First-principles data

a rearranged form of bare monoclinic ZrO2(001), after replacing 5.6 O per nm² by S (1.07 nm² surface cell) was studied in HSE06//r²SCAN+rVV10 (remark: a rebuilt layer, which a real surface needn't reach), where its shift of the vacuum level from the unmodified surface (against the potential deep in the slab) equals 0.92 eV. the initially bare rutile GeO₂(110) surface at HCl coverage of 1.9 nm⁻² (1.07 nm² surface cell) was studied in RPBE//r²SCAN+rVV10 (remark: sensitive to the slab's thickness), where its shift of the vacuum level from the unmodified surface (against the potential deep in the slab) equals -0.15 eV.